PET-OMAD-S (machine-learned potential) run on TlSrClBr2 in P2_1/m finished: shear modulus (Hill average) = 6.38 GPa, Young's modulus (Hill average) = 17.10 GPa, highest zone-centre vibration of the computed cell = 184.1 cm⁻¹, Poisson's ratio (Hill average) = 0.340, longitudinal speed of sound in a polycrystal = 2.331 km/s, transverse speed of sound in a polycrystal = 1.149 km/s
SevenNet-l3i5 (machine-learned potential) run on Pd5Al7 in I4mm finished: shear modulus (Hill average) = 24.52 GPa, Young's modulus (Hill average) = 68.96 GPa, elastic constant C11 = 161.8 GPa, elastic constant C12 = 110.9 GPa, elastic constant C13 = 105.9 GPa, elastic constant C33 = 139.9 GPa
PET-MAD-S 1.6 (machine-learned potential) run on AgZnGaSe3 (silver zinc gallium selenide) in Cm finished: shear modulus (Hill average) = 20.54 GPa, Young's modulus (Hill average) = 54.83 GPa, Poisson's ratio (Hill average) = 0.335, longitudinal speed of sound in a polycrystal = 3.880 km/s, transverse speed of sound in a polycrystal = 1.933 km/s, elastic Debye temperature = 223.3 K
MACE-MPA-0+D3(BJ) (machine-learned potential) run on SrCa2Te3 (strontium calcium telluride) in P-3m1 finished: shear modulus (Hill average) = 25.90 GPa, Young's modulus (Hill average) = 63.45 GPa, elastic constant C11 = 70.59 GPa, elastic constant C12 = 18.46 GPa, elastic constant C13 = 26.03 GPa, elastic constant C33 = 63.93 GPa